Calculations on AgMg2Si4Sr2Zn3 [Cm] with PBEsol yield a mean distance from Ag to its 7 nearest neighbours of 2.687 Å and a mean distance from Zn to its 7 nearest neighbours of 2.730 Å.